rev-vdW-DF2 run on the reaction AlH2(Me-amd)* → AlH2* + Me-amd* on Al/Ir-terminated IrAl(110), Me-amd: N,N'-dimethylacetamidinate (remark: this method puts whole depositions too far uphill; a bond is so stretched that an adsorbate may be little more than its pieces) finished: ΔE_rxn (species adsorbed separately) = 0.90 eV
optB88-vdW//rev-vdW-DF2 run on the reaction Al(CH3CH(CH2)CH3)2(acac)* → Al(CH3CH(CH2)CH3)(acac)* + CH3CH(CH2)CH3* on Al/Co-terminated CoAl(110), acac: acetylacetonate (remark: this method puts whole depositions too far uphill; the program warned about an electronic state) finished: ΔE_rxn (species adsorbed separately) = -0.55 eV